First-principles data

Q: What does SCAN give for In3AsSb2 [I-4m2]?
A: The formation energy is -0.2 eV/atom.

Task: estimate the PBE result for lanthanum yttrium scandium oxide (La2YScO6) [P3m1] (remark: doubtful: it includes the strain energy of another functional's geometry).
Answer: formation energy -3.5 eV/atom

Q: What does PBEsol give for Al6AsSb5 [Cm]?
A: The formation energy is -0.1 eV/atom.

Task: estimate the r²SCAN+rVV10 result for Ge2Y2Te5 [P-3m1].
Answer: formation energy -0.9 eV/atom

Task: estimate the PBE result for titanium iron aluminum boride (Ti3FeAl2B) [Fd-3m].
Answer: formation energy -0.5 eV/atom

Q: What does PBE give for tantalum niobium sulfide (TaNbS8) [P422]?
A: The formation energy is -0.6 eV/atom.

Task: estimate the LDA result for magnesium hafnium phosphide (MgHfP2) [R-3m].
Answer: formation energy -0.9 eV/atom

Q: What does SevenNet-l3i5 (machine-learned potential) give for hafnium vanadium nitride (HfVN2) [Ama2]?
A: The formation energy is -1.3 eV/atom.

Task: estimate the PBEsol result for lead calcium zirconium oxide (PbCaZr2O6) [P4/mmm] (remark: doubtful: it includes the strain energy of another functional's geometry).
Answer: formation energy -3.0 eV/atom

Q: What does LDA give for palladium platinum silicide (PdPt3Si4) [Amm2] (remark: doubtful: it includes the strain energy of another functional's geometry)?
A: The formation energy is -0.6 eV/atom.

Task: estimate the r2SCAN result for yttrium scandium indium nitride (YScInN3) [Imm2].
Answer: formation energy -1.3 eV/atom

Q: What does SevenNet-0 (machine-learned potential) give for L21 YCu2In?
A: The formation energy is -0.3 eV/atom.

As measured, VO2 (P42/mnm) has a formation enthalpy of -713 kJ/mol, or -2.46 eV/atom (tetragonal).
Q: What does MS2 give for tetragonal rutile VO2 (rutile-type starting structure) (remark: doubtful: it includes the strain energy of another functional's geometry)?
A: The formation energy is -2.6 eV/atom.

Task: estimate the WC result for the Ru-Ni-Cu-Al compound RuNiCuAl [P4mm].
Answer: formation energy -0.2 eV/atom

Q: What does rev-vdW-DF2 give for AlB2N3 [C2/m]?
A: The formation energy is -1.0 eV/atom.

Task: estimate the RPBE result for scandium aluminum nitride (Sc3Al2N5) [C2/m] (remark: doubtful: it includes the strain energy of another functional's geometry).
Answer: formation energy -1.3 eV/atom